DFT results

Compound, Space group, Functional, Atomic volume [A^3/atom]
Sr2Tl3GaP4 (strontium thallium gallium phosphide), No. 8, HSE06, 26.2